Computed values

formula; case; method; remark; result
reaction Rh(cod)(Cp)* → Rh(cyclo[CCHCHCHCH])(cod)* + H* on Rh(111) precovered with 7.6 O per nm²; 1.57 nm² cell, cod: 1,5-cyclooctadiene; harmonic transition-state theory on r2SCAN+rVV10//rev-vdW-DF2; "the same calculation in rev-vdW-DF2 missed its lab check on clean surfaces' barriers; the layer rearranges into a higher form than its reference, and a lower one may exist; the layer has a lower arrangement that the search missed; the search may have missed a lower arrangement of the layer; the slab's lower magnetic state isn't used; may be too fast, as any rise to the separated fragments isn't counted"; "log10 of the forward rate constant in s⁻¹ (200 °C) 8.6; log10 of the forward rate constant in s⁻¹ (300 °C) 9.4; log10 of the forward rate constant in s⁻¹ (400 °C) 9.9"
bond-breaking step MoO2Br2* → MoO2Br* + Br* on hydrogen-precovered molybdenum (321), 10.8 H nm⁻²; 1.11 nm² surface supercell; harmonic transition-state theory on r2SCAN+rVV10//rev-vdW-DF2; "the same calculation in rev-vdW-DF2 missed its lab check on clean surfaces' barriers; it may split as it lands; a ligand has nearly left the adsorbed molecule; the layer rearranges into a higher form than its reference, and a lower one may exist; may be too fast, as any rise to the separated fragments isn't counted"; "log10 of the forward rate constant in s⁻¹ (200 °C) 10.2; log10 of the forward rate constant in s⁻¹ (300 °C) 10.5; log10 of the forward rate constant in s⁻¹ (400 °C) 10.7"
*N2O → *N2 + *O on CH2CHCH2*-precovered Ru(0001), 2.9 CH2CHCH2* nm⁻²; 1.02 nm² surface supercell; harmonic transition-state theory on rev-vdW-DF2; this method missed its lab check on clean surfaces' barriers; "log10 of the forward rate constant in s⁻¹ (200 °C) 11.8; log10 of the forward rate constant in s⁻¹ (300 °C) 12.1; log10 of the forward rate constant in s⁻¹ (400 °C) 12.3; log10 of the backward rate constant in s⁻¹ (300 °C, per site at unit coverages) -11.0; log10 of the reaction probability per collision from the gas (300 °C, if the layer doesn't block it) 0.0"
reaction Ir(acac)(CO)2* + O* → Ir(CO)2* + CH3C(O)2CHC(CH3)O* on Ir(100); acac: acetylacetonate; harmonic transition-state theory on optB88-vdW//rev-vdW-DF2; "the same calculation in rev-vdW-DF2 missed its lab check on barriers; only an estimate, as no saddle converged"; "log10 of the forward rate constant in s⁻¹ (200 °C, per site at unit coverages) 4.4; log10 of the forward rate constant in s⁻¹ (300 °C, per site at unit coverages) 6.0; log10 of the forward rate constant in s⁻¹ (400 °C, per site at unit coverages) 7.2; log10 of the backward rate constant in s⁻¹ (300 °C, per site at unit coverages) 5.6"